Computed values

compound & symmetry & system & functional & remark & result \\
\hline
dried a-SiO$_2$ with strained, exposed Si atoms and 1.4 free OH groups per nm² & - & F atom (in F3Si; bonded to Si; one of 3 alike) of reacted SiF4 (split into F3Si (on O) and F (on Si)), areal coverage of 0.69 per square nanometer & r2SCAN ΔSCF on r2SCAN+rVV10 geometries & not checked against measurements; one small patch, and a learned potential made the glass; the surface is metastable, as it has a lower form; other products may be lower & F 1s binding energy minus that of F bonded to Si in gaseous SiF$_4$ -1.28 eV; initial-state term of ΔE$_B$(F 1s) relative to F attached to Si in SiF$_4$ gas 0.03 eV; final-state contribution to the F 1s core-level shift relative to F bonded to Si in gas-phase SiF$_4$ -1.31 eV \\
indium gallium zinc oxide InGaZnO$_4$ & P2/m & Ga monovacancy, ordered cations, spin moment of 1 μB in the 0 charge state and 0 μB in the -1 charge state & HISS & one charge is never the lowest (negative U); the same atoms are lower as another defect; from an extrapolated curve; such barriers missed their lab check, and real ones can be far lower & classical hole capture barrier at charge -1 from the configuration coordinate diagram 0.14 eV \\